According to PW91, Zr4PtZn [No. 12] (+1% biaxial strain in the (001) plane) has an electronic density of states near the Fermi level (within about 0.2 eV) of 0.732 states/eV per atom, an energy relative to the unstrained structure of 2.684 meV atom⁻¹ and an average in-plane stress (σ_xx + σ_yy)/2 (tensile > 0) of 2.006 GPa.

At the DFT-PBE level, L10 AuCu (+2% biaxial strain in the (001) plane, other dimensions held) (remark: without LO-TO splitting) shows a top zone-centre optical mode of 165 1/cm.

According to DFT-r2SCAN, K3Co2NiF9 [No. 166] has a max. atomic spin moment m_s of 2.730 Bohr magnetons.

Measurements on unstrained BAsO4 (tetragonal, I-4) find a refractive index of 1.68 (at 589 nm). At the DFT-PBEsol level, cristobalite-type BAsO4 (-0.75% biaxial strain in the (110) plane) shows a lowest zone-centre optic mode frequency (negative when imaginary) of 204.0 1/cm, a one-third of the trace of the high-frequency dielectric tensor of 3.110 and a static refractive index n(0) averaged over directions of 1.763.

According to DFT-PBE, LaPd2As2 [I4/mmm] (on the lattice of CaPd2As2) has an average distance from each atom to its closest neighbor of 2.680 Å and an average La-site bond length (16 nearest neighbors) of 3.344 Å.

At the DFT-PBEsol level, vacancy-ordered double perovskite Cs2SnCl6 [No. 225] (-1% biaxial strain in the (001) plane) shows a D_calc of 3.621 g/cm3, an average distance from each atom to its closest neighbor of 2.711 Å, a d_min(Sn–first shell) of 2.448 Å, a longest Sn bond length in the first coordination shell of 2.455 Å and a strain component in the direction normal to (001) of 1.030 %.

According to DFT-PBEsol, Sb2V2P3Cl3 [No. 25] has a lattice constant a of 3.393 Å, a b of 9.031 Å, a cell length c of 7.027 Å, a D_calc of 4.200 g/cm3, an average distance from each atom to its closest neighbor of 2.377 Å and a d_min(Sb–first shell) of 2.640 Å.

According to RPBE, In2GaAlO6 [Cm] (+2.4% uniaxial strain along [100]) has a computed bandgap energy of 1.44 eV.